When Y8CoIn3 (space group P63mc) is calculated with PBE0 (remark: doubtful), the calculated largest Eg near the Fermi energy is 0.248 eV and the calculated energy gap between occupied and unoccupied states is 0.248 eV.

When the InCu2Mn (110) surface (space group Fm-3m, #225) (8.6 Å slab) is calculated with LDA, the magnetic moment is 0.95 μB per atom.

We ran PBEsol on neutral Nb on the Mo site in Mo2W5Nb (space group I4/mmm, #139) (supercell of 32 atoms) and found that its density of states within about 0.4 eV of the Fermi energy is 0.441 states/eV per atom.

We ran HSE06 on the neutral Y self-interstitial in ordered YTe0.5Se0.5 (space group P6_3/mmc, #194) (relative to the pure elements, supercell of 32 atoms) (remark: doubtful: it includes the strain energy of another functional's geometry) and found that its formation energy E_f is 4.37 eV.